copper (Cu) in Fm-3m, pair of substitutional Al and Ti atoms on the Cu sublattice, 108-site supercell, pair separation 3.55 Å, lattice-site separation 3.57 Å, 4 common host neighbors
functional: r2SCAN
shortest Ti-Cu distance: 2.57 Å
displacement of Ti off the lattice site: 0.01 Å